Calculated properties

According to PBEsol ΔSCF on r2SCAN+rVV10 geometries, a Mo atom (in C12H11Mo; bonded to H and 9 C, and to 3 Mo of the surface) of reacted Mo(C6H6)2 (split into C12H11Mo (on Mo) and H (on Mo)) on bare Mo(110) (coverage 0.89 per nm²) (remark: its lab check passed, but had no case like this; other products may be lower; less sure for a transition metal in a compound) has a core-level Mo 3d5/2 binding energy (from the Fermi level, calibrated to one measured line) of 227.94 eV and a core-level Mo 3d5/2 binding-energy shift (relative to the substrate's own line) of 0.05 eV.